{"formula": "gaseous CoI2⁻", "case": "triplet, anion of: cobalt diiodide", "xc": "ωB97X-D3(BJ)", "Co–I distance (center to ligand) [Å]": 2.482, "angle I-Co-I [°]": 180}
{"formula": "gaseous CoI(CO)3", "case": "name: tricarbonyliodocobalt", "xc": "ωB97X-D3(BJ)", "remark": "a ground state's spin is unsure", "cobalt–iodine distance [Å]": 2.458, "Co–C distance (center to ligand) [Å]": 1.919, "angle C-Co-C [°]": 101, "C–Co–I angle [°]": 117}